Computed values

formula; space group; theory; long-wavelength index of refraction; optical permittivity ε_opt; index of refraction at 589 nm; long-wavelength refractive-index anisotropy; optical birefringence at 589 nm; direct-transition absorption onset at α = 1 × 10⁴ cm⁻¹ [eV]
CsKTlSb; Amm2; r²SCAN shifted to the HSE06 gap + spin-orbit coupling; 3.11; 9.65; 2.98; 1.338; 0.996; 0.62